First-principles data

Within ωB97M-V/C-PCM//B3LYP-D4, the wet chemical oxidation of the Zn-Se bond in ZnSe (cluster model Zn(OH)(H₂O)₂-SeH) by aqueous H₂O₂ (3 further explicit waters, etchant at 1 mol/L, multistep oxidation) (remark: this method missed its lab check; includes the metal's uptake of water; the metal may hold too few waters) is found to have a relative Gibbs energy of the pre-reactive complex (25 °C, separated reactants as zero) of -19.0 kJ/mol, a free energy of the Zn–O bond-forming transition state TS1 relative to the isolated reactants at 25 °C of 28.8 kJ/mol, a Gibbs free energy of the intermediate (bond intact, new non-water ligand on the metal) relative to the separated reactants at 25 °C of -17.4 kJ/mol and a ΔG_PC relative to isolated reactants (T = 25 °C) of -166.7 kJ/mol.
Within HSE06, an N vacancy near the interface of SiO2 on the polar faces of GaN (0.7 Å into the GaN from interface 2, the N face, (000-1), of GaN against SiO2, at a site bonded to 3 Ga + 1 Si) (remark: one site in one model; a metastable level; the defect moves or rebonds away from this site; includes a wider rearrangement of the stack; this method missed its lab check) is found to have a thermodynamic charge transition level ε(+3/+2) referenced to the GaN valence band maximum of 2.23 eV, an E_c − E(+3/+2), GaN of 0.98 eV, a (+3/+2) charge transition level above the a-SiO₂ VBM of 3.29 eV and an E_c − E(+3/+2), amorphous SiO₂ of 4.18 eV.
A C_O-Liᵢ pair in quartz (silica) [P3₂21, trigonal] (net spin 1 μB at charge +2 and 2 μB at charge +1, in a metastable form at charge +1) was studied in HSE06 (remark: one charge is never the lowest (negative U); the pair isn't bound at some charges; from an extrapolated curve; such values missed their lab check), where its Franck–Condon relaxation energy in charge state +1 after a vertical transition from charge state +2 equals 3.37 eV.
Within r²SCAN ΔSCF on HSE06 geometries, an O atom (bonded to 1 H at 0.97 Å, 1 Ga at 1.88 Å, 1 Zn at 1.96 Å and 1 In at 2.30 Å; bonded to the added H; 4.2 Å into the amorphous InGaZn4O7 from the interface) at C on O's site with added H (charge +7; 2.8 Å into the amorphous InGaZn4O7 from the interface) in a stack of a-Al₂O₃-coated a-InGaZn₄O₇ (remark: atoms' shifts narrowly missed their lab check; one small model of the interface; includes a wider rearrangement of the stack; an unsure alignment; atoms move off their sites) is found to have a core-level shift (CLS) of O 1s from its mean binding energy inside the pristine (defect-free) amorphous InGaZn₄O₇ of 2.99 eV.
Within ωB97X-D3(BJ), the exit-channel complex of the gas-phase silylation Zr(N(CH₃)₂)4 + Si₂H₆ ⟶ Zr(N(CH₃)₂)3(SiH₃) + SiH₃N(CH₃)₂ (singlet) is found to have a Si–N distance (bond formed in the reaction) of 1.77 Å and a Mayer bond order for the silicon–nitrogen bond established in the course of the reaction of 0.88.
A C atom (bonded to 3 H and Si; one of 3 alike) of intact adsorbed SiMe3F on surface-hydroxylated m-HfO₂(1̄11) (2.3 OH_t and 2.3 OH_br per nm²) (coverage 0.76 per nm²) was studied in r²SCAN on r²SCAN+rVV10 geometries (remark: at best metastable, as a reacted form is lower), where its Bader charge on C in the ground state equals -0.81 e, its final-state Bader charge of C, including the core-hole charge equals -1.41 e, its core-hole-induced increase in the adsorbate's Bader electron count (overestimates CT) equals 0.06 and its range of initial-state C 1s core-level shifts among like atoms (max − min) equals 0.20 eV.
monoclinic HfO₂, space group P21/c, with Sr on 6.25% and Mo on 6.25% of cation sites (stress-free, one quasi-random Hf28Sr2Mo2O64 cell) was studied in HSE06, where its mean static k value at fixed strain equals 20.9, its smallest principal value of ε_r^S (static) equals 16.2, its second-largest principal static permittivity at constant strain equals 22.0 and its largest principal static dielectric constant at fixed strain equals 24.4.
Within r²SCAN+rVV10, a shorted capacitor of polar (Pca21) Hf0.5Zr0.5O2 (001) on Ti-ended TiN(111) and under Pd(111) (8 cation planes thick, ordered alloy, rock-salt TiN and fcc Pd strained to fit the film, abrupt single-domain model, polarization counted from cubic fluorite, polarized away from the top interface) (remark: not checked against measurements; the top electrode is strained by up to 5.4%; the film became distorted at an interface) is found to have a P_z(mid-film structure) − P_z(cubic fluorite) at zero field of 36.7 μC/cm², a D-field in the middle of the film of 32.2 μC/cm² and an out-of-plane strain ε_zz in the middle of the film (vs. bulk at the same in-plane lattice constants) of 0.5 %.
An O atom (bonded to 2 In and 1 Zn; to 2 In and 2 Zn without the defect; 2.77 Å from the defect) at an O vacancy holding one H (charge +1; as H on metal; the missing O was bonded to 2 In and 1 Zn; nearest metals Zn at 2.0 Å, In at 2.1 Å, In at 2.5 Å, Zn at 2.8 Å and Zn at 3.2 Å) in non-crystalline In-Zn oxide of metal composition In:Zn = 1:5 was studied in r²SCAN (remark: such values missed their lab check; a learned potential made the glass), where its ¹⁷O quadrupole coupling constant (C_Q) equals -2.26 MHz and its η_Q equals 0.79.
Within r²SCAN-D4//ωB97X-D3(BJ), the gas-phase protolysis Nb((CH3)3CN)(N(CH3)2)3 + CH3OH → Nb((CH3)3CN)(N(CH3)2)2(CH3O) + HN(CH3)2 (remark: the same calculation in ωB97M-V missed its lab check on transition metals' reaction enthalpies) is found to have a H(products) − H(reactants) at 298 K of -59.0 kJ/mol.
Within r²SCAN, an excess Mo atom in borophosphosilicate glass with B/Si = 3/14 and P/Si = 2/14 (charge +2, mean over cells' lowest sites) (remark: this method missed its lab check; the glass is a bond-switching model) is found to have a nearest-neighbour distance from Mo of 2.09 Å.
Within r²SCAN on HSE06 geometries, a S_N-Sc_Al pair in wurtzite aluminum nitride (charge 0, spin 1/2, about Cs symmetry, nucleus: Al with 4 N at 1.84 to 1.91 Å, 3.1 Å from the atom with the most spin, mean of 2 alike) (remark: the sign means little, as η is near 1) is found to have a ²⁷Al C_Q of -3.67 MHz.
Within r²SCAN, an isolated [100] wire in vacuum, 1.17 nm in diameter, of AuAl₂ (purple plague) [Fm3̄m, cubic] (36 atoms per repeat, as Al24Au12, 300 K, current along the wire, by projection on atomic spheres) (remark: partly reconstructed from the ideal cut) is found to have a ballistic conductance fraction at undercoordinated sites of 62.0 %.
Within optB88-vdW//rev-vdW-DF2, SiH₄ adsorbed on Cl-precovered (9.2 nm⁻²) Si-terminated TaSi₂(101̄2) (1.53 nm² cell) (remark: the same calculation in rev-vdW-DF2 missed its lab check on clean surfaces; the surface itself rearranges; an adsorbed state may be short-lived; the layer has a lower arrangement that the search missed; may include a further rebuilding of the surface; the layer is metastable) is found to have an adsorbate binding energy (negative = attractive) of -0.28 eV.
Vacancy-assisted diffusion of substitutional Sb on Ti sites in Ti₂CN [I4₁/amd, tetragonal] (an ordered alloy) was studied in optB86b-vdW on r²SCAN geometries (remark: the same calculation in r2SCAN missed its lab check; diffusion in real samples may be far faster), where its diffusion activation energy at the equilibrium vacancy concentration, bulk Ti reference equals 9.78 eV.
TS2 for cleavage of the Sn–O bond of the SnO₂ model cluster SnF₃-OSn(OH)₃ by HF in water (3 further explicit waters, etchant at 1 mol/L, a path on which the metal first binds the new group; at this point: Sn-O breaks) was studied in B3LYP-D4/C-PCM, where its internuclear distance of the scissile Sn–O bond to the leaving group equals 3.465 Å and its abs(ν_imag) equals 51 cm-1.